[r2SCAN+rVV10] triclinic C10H16CdN2O4S4 in P-1, #2: theoretical slope of the minimum direct gap vs. ln(V/V_0) = 0.85 eV, inverse volume compressibility = 14.2 GPa
[HSE06] orthorhombic Hf2WO12P2 in Pbcn, #60: theoretical electronic band gap = 5.5 eV